r²SCAN predicts that monoclinic CaAg(CO3)2 (C2/c) has a ⟨μ_spin(Ag)⟩ including induced moments of 0.90 μ_B.
r²SCAN+U gives cubic Ba2FeCmO6 (Fm-3m) a n(Ba 5p) per atom summed over filled states of 5.9, a DOS-weighted average of E − E_F over occupied Ba 5p states of -11.46 eV, a n(Fe 3d) per atom summed over filled states of 5.6, a DOS-weighted average of E − E_F over occupied Fe 3d states of -6.31 eV, a number of electrons in occupied 6d states per curium atom of 1.6 and a mean energy of the occupied curium 6d states measured from E_F of -3.56 eV.
r²SCAN gives orthorhombic TaNbO5 (Pnma) a conduction-band effective mass of 0.95 m_e.
r²SCAN+U predicts that monoclinic CuV5O12 (C2) has an elastic constant C46 of -3.9 GPa.
r²SCAN gives orthorhombic CuGaTiSe3 (Cmcm) a Bader volume averaged over Ga sites of 20.1 Å^3, a Bader volume averaged over Cu sites of 12.5 Å^3, a Bader volume averaged over Ti sites of 10.1 Å^3 and a Bader volume averaged over Se sites of 26.5 Å^3.
r²SCAN gives orthorhombic Sc2SbSe (Pmmn) a maximum ρλ over the transport axes of 30.5 ×10⁻¹⁶ Ω m².
r²SCAN predicts that hexagonal V4GaC2P (P-6m2) has a ⟨ε_2^inter⟩ (800–2500 nm) of 34.
r²SCAN+rVV10 gives monoclinic MnTeS (P2/m) an enthalpy of formation of -0.60 eV per atom.
r²SCAN gives monoclinic In7Sn3Bi2 (P2/m) an In 5s projected DOS at the Fermi level (states/eV per In atom) of 0.11, an In 5p projected DOS at the Fermi level (states/eV per In atom) of 0.30, a Sn 5s projected DOS at the Fermi level (states/eV per Sn atom) of 0.076, a Sn 5p projected DOS at the Fermi level (states/eV per Sn atom) of 0.36, a Bi 6s projected DOS at the Fermi level (states/eV per Bi atom) of 0.030 and a Bi 6p projected DOS at the Fermi level (states/eV per Bi atom) of 0.53.
r²SCAN gives hexagonal Cu6ZnGe (P-6m2) a n(Ge 4p) per atom summed over filled states of 3.5 and a DOS-weighted average of E − E_F over occupied Ge 4p states of -4.46 eV.
r²SCAN+U gives monoclinic Na3V(AsO4)(CO3) (P21/m) an E above hull of 57 meV per atom and a density ρ of 3.29 g/cm^3.
r²SCAN predicts that Y3Ru2Zn4 (C2/m) has a maximum ρλ over the transport axes of 27.0 ×10⁻¹⁶ Ω m².
r²SCAN gives orthorhombic ScAlGe (Cmcm) a D(E_F) of 0.31 per eV per atom.
r²SCAN predicts that orthorhombic Y4Cu3Ag (Pmmm) has a volume of 21.6 Å³ per atom.
r²SCAN gives hexagonal BaLa2Zn6 (P6/mmm) an abs. cross section per particle volume (small sphere in water, 400–700 nm) of 29 μm²/μm³ and an abs. cross section per particle volume (small sphere in water, 700–1350 nm) of 5.2 μm²/μm³.
r²SCAN predicts that cubic CaLa3Co (Pm-3m) has an interband imaginary permittivity ε″ at 3 eV of 11 and an interband imaginary permittivity ε″ at 5 eV of 2.8.